formula & case & theory & remark & result \\
\hline
clean (100)-oriented TiN surface & reaction [C4H10O3P]* + Mo(CO)6 → [C4H10O3P]Mo(CO)5* + CO at a full inhibitor layer of butylphosphonic acid (bound by BuPO3H2 → PC4H10O3* + ½ H2; 5.6 per nm²), less one molecule per cell,, 1.78 nm² cell & optB88-vdW//r2SCAN+rVV10 & not checked against measurements; from a constrained structure, not a true saddle & transition-state energy (relative to the separated reactants) 3.19 eV \\
hydroxylated hexagonal La$_2$O$_3$(0001) (10.0 OH/nm²) & reaction [C6H5N]H* + Hf(NMe2)4 → [C6H5N]Hf(NMe2)3* + HNMe2 (Hf(NMe2)4 = tetrakis(dimethylamido)hafnium) at a full inhibitor layer of aniline (bound by aniline + OH* → C6H6N* + H2O; 3.3 per nm²), 1.20 nm² cell, gas at 10 Pa & transition-state theory on r2SCAN+rVV10 & not checked against measurements; a higher saddle may lie on the way; an unconfirmed saddle; other bonds change too; the slab has a lower form; the surface has many forms, and lower ones may exist; the true top may be higher; with estimated vibrations & log10 of the net rate per site in s⁻¹, ignoring competing reactions (150 °C) -18.4; log10 of the net rate per site in s⁻¹, ignoring competing reactions (250 °C) -16.2; log10 of the net rate per site in s⁻¹, ignoring competing reactions (350 °C) -14.7 \\
H/Ru(0001) (θ = 1 ML, fcc hollows) & reaction MoOCl4 → MoCl4* + O*, 1.01 nm² cell, gas at 10 Pa & transition-state theory on r2SCAN+rVV10 & this method missed its lab check on sticking probabilities; another reaction may be faster; crowded by its periodic images; the adsorbed molecule is an ion; with estimated vibrations & log10 of the prefactor of the reaction from the adsorbed state in s⁻¹ (250 °C) 12.6; log10 of the rate constant of the reaction from the adsorbed state in s⁻¹ (250 °C) -4.0 \\
W(110), with half a layer of O in threefold hollows (2×1) & reaction [C4H9S]* + Ru(EtCp)2 → EtCp* + [C4H9S]Ru(EtCp) (Ru(EtCp)2 = bis(ethylcyclopentadienyl)ruthenium) at a full inhibitor layer of butanethiol (bound by BuSH → C4H9S* + ½ H2; 5.3 per nm²), 1.70 nm² cell, gas at 10 Pa & transition-state theory on optB88-vdW//r2SCAN+rVV10 & not checked against measurements; an inhibitor lifts off the surface, over an unknown barrier; from a constrained structure, not a true saddle; the final products' energy is unknown; with estimated vibrations & log10 of the net rate per site in s⁻¹, ignoring competing reactions (150 °C) -63.8; log10 of the net rate per site in s⁻¹, ignoring competing reactions (250 °C) -51.8; log10 of the net rate per site in s⁻¹, ignoring competing reactions (350 °C) -43.6 \\
amorphous Al2O3 with 7.2 OH per nm², carrying the product of O-H* + MoO2Br2 → O-MoO2Br* + HBr & reaction MoO2Br* + H2 → MoHOBr(OH)*, 1.11 nm² cell, gas at 10 Pa & transition-state theory on HSE06-D3(BJ)//r2SCAN+rVV10 & not checked against measurements; one patch of a glass that a learned potential made; the product can fall back, so it assumes a further step that takes 1 s; the slab has a lower form; with estimated vibrations & log10 of the net rate per site in s⁻¹, ignoring competing reactions (150 °C) -16.2; log10 of the net rate per site in s⁻¹, ignoring competing reactions (250 °C) -14.3; log10 of the net rate per site in s⁻¹, ignoring competing reactions (350 °C) -13.8; log10 of the net rate per site in s⁻¹, ignoring competing reactions (450 °C) -13.5 \\
Mo(110) (clean surface) & MoO2Cl2 adsorbed on a full inhibitor layer of benzoic acid (bound by PhCOOH → C7H5O2* + ½ H2; 2.0 per nm²), 1.54 nm² cell, gas at 10 Pa & transition-state theory on r2SCAN+rVV10 & not checked against measurements; with estimated vibrations & log10 of the equilibrium fractional coverage by the intact molecule, ignoring reactions (400 °C) 0.0 \\
amorphous SiO2 with 4.1 OH per nm² & reaction [C2H3O2]* + Ru(acac)3 → acac* + [C2H3O2]Ru(acac)2 (Ru(acac)3 = tris(acetylacetonato)ruthenium) at a full inhibitor layer of acetic acid (bound by AcOH + OH* → C2H3O2* + H2O; 3.4 per nm²), less one molecule per cell,, 1.45 nm² cell, gas at 10 Pa & transition-state theory on rev-vdW-DF2//r2SCAN+rVV10 & not checked against measurements; crowded by its periodic images; one patch of a glass that a learned potential made; the slab has a lower form; with estimated vibrations & log10 of the rate constant of the reaction from the adsorbed state in s⁻¹ (250 °C) -10.6 \\
hydroxylated monoclinic ZrO2(-111), with 4.5 bridging OH per nm² & reaction O-H* + MoCl5 → O-MoCl4* + HCl at a full inhibitor layer of trimethoxy(propyl)silane (bound by Si(nPr)(OMe)3 + H* → SiC5H13O2* + CH4O; 2.3 per nm²), less one molecule per cell,, 1.33 nm² cell & rev-vdW-DF2//r2SCAN+rVV10 & not checked against measurements; other bonds change too & transition-state energy (relative to the separated reactants) -2.21 eV; shift of the transition-state energy by the inhibitor (inhibited less uninhibited surface, each at its best site) -0.51 eV; reaction energy (from the separated reactants to the adsorbed products) -2.48 eV; reaction energy (from the separated reactants to the separated products) -2.30 eV \\
disordered RuO2 layer on Ru(0001), with 3.8 OH per nm² (a model of ruthenium's native oxide) & H2 adsorbed on a full inhibitor layer of acetylacetone (enol) (bound by Hacac + OH* → C5H7O2* + H2O; 2.5 per nm²), 1.57 nm² cell & RPBE//r2SCAN+rVV10 & r2SCAN+rVV10 missed its lab check on layers' densities and losses; its electronic state is in doubt; one patch of a glass that a learned potential made & molecular adsorption energy (negative if bound) 0.08 eV \\
amorphous MoO3 with 4.1 OH per nm² (a model of molybdenum's native oxide), carrying the product of Mo(MeCp)(CO)2(NO) → Mo(MeCp)(CO)(NO)* + CO & reaction Mo(MeCp)(CO)(NO)* + H2 → MoH(CO)(NO)* + MeCpH, 1.46 nm² cell, gas at 10 Pa & transition-state theory on optB88-vdW//r2SCAN+rVV10 & not checked against measurements; its electronic state is in doubt; one patch of a glass that a learned potential made; the precursor's own reaction is doubtful & Arrhenius activation energy of desorption of the gaseous product (250 °C) 1.04 eV; log10 of the rate constant of desorption of the gaseous product in s⁻¹ (250 °C) 7.9 \\
a-HfO$_2$ with a surface OH coverage of 6.7 per nm² & reaction C3H7O* + H2O → iPrOH + OH* at a full inhibitor layer of isopropanol (bound by iPrOH + OH* → C3H7O* + H2O; 5.0 per nm²), 1.19 nm² cell, gas at 10 Pa & transition-state theory on optB88-vdW//r2SCAN+rVV10 & r2SCAN+rVV10 missed its lab check on layers' densities and losses; an unconfirmed saddle; one patch of a glass that a learned potential made; the top comes before the co-reactant splits; with estimated vibrations & Arrhenius activation energy of the reaction from the adsorbed state (250 °C) 0.92 eV; log10 of the rate constant of the reaction from the adsorbed state in s⁻¹ (250 °C) 6.5; log10 of the reaction probability per collision (250 °C) -3.0 \\
hydroxylated rutile SnO2(110), with 4.7 terminal OH and 4.7 bridging OH per nm² & HfCl4 adsorbed on a full inhibitor layer of (dimethylamino)trimethylsilane (bound by SiMe3(NMe2) + H* → SiC3H9* + C2H7N; 2.3 per nm²), 1.29 nm² cell & optB88-vdW//r2SCAN+rVV10 & not checked against measurements; sensitive to the slab's thickness & molecular adsorption energy (negative if bound) -0.39 eV \\
Si$_{0.5}$Ge$_{0.5}$(100)-(2×1) slab with one H adsorbed on each atom of the surface dimers & tricarbonyl(2,3-dimethylbutadiene)ruthenium adsorbed, 1.22 nm² cell & transition-state theory on ωB97M-V//r2SCAN+rVV10 & not checked against measurements; one random arrangement of the alloy & log10 of the rate constant of molecular desorption in s⁻¹ (150 °C) 10.8; log10 of the rate constant of molecular desorption in s⁻¹ (250 °C) 12.2; log10 of the rate constant of molecular desorption in s⁻¹ (350 °C) 13.1 \\
a-InGaZnO$_4$ with a surface OH coverage of 6.9 per nm² & reaction Hf(NEtMe)4 → Hf(NEtMe)3* + NEtMe* (Hf(NEtMe)4 = tetrakis(ethylmethylamido)hafnium), 2.33 nm² cell & r2SCAN+rVV10 & not checked against measurements; one patch of a glass that a learned potential made; the slab has a lower form & reaction energy (from the separated reactants to the adsorbed products) -1.80 eV \\
a-Si$_3$N$_4$ with 4.3 NH$_2$/nm² and 4.3 NH/nm² & reaction Ru(acac)2(CO)2 → RuC12H14O6* (in which the surface's Si-N bond parts; Ru(acac)2(CO)2 = bis(acetylacetonato)dicarbonylruthenium), 2.33 nm² cell, gas at 10 Pa & transition-state theory on ωB97M-V//r2SCAN+rVV10 & r2SCAN+rVV10 missed its lab check on sticking probabilities; its edge-sharing tetrahedra may be unusually reactive; one patch of a glass that a learned potential made; the product can fall back, so it assumes a further step that takes 1 s; the slab has a lower form & log10 of the net rate per site in s⁻¹, ignoring competing reactions (150 °C) -8.1; log10 of the net rate per site in s⁻¹, ignoring competing reactions (250 °C) -9.4; log10 of the net rate per site in s⁻¹, ignoring competing reactions (350 °C) -10.5; log10 of the net rate per site in s⁻¹, ignoring competing reactions (450 °C) -11.3 \\
OH-covered wurtzite CoO(0001) (5.7 bridging OH/nm²) as a model for the native oxide on Co & reaction Ru(acac)2(CO)2 → Ru(acac)(CO)2* + acac* (Ru(acac)2(CO)2 = bis(acetylacetonato)dicarbonylruthenium), 1.40 nm² cell & rev-vdW-DF2//r2SCAN+rVV10 & not checked against measurements; this method nearly closes the oxide's gap & reaction energy (from the separated reactants to the adsorbed products, with the surface annealed) -1.05 eV \\